HSE06 run on CoPt3Ni2 [C2/m], (100) surface, 12.9 Å film finished: density of states N(E) averaged over approximately E_F ± 0.2 eV = 0.250 states/eV per atom, spin polarization ratio near the Fermi energy = 4.01 %, max. atomic spin moment m_s = 2.419 μ_B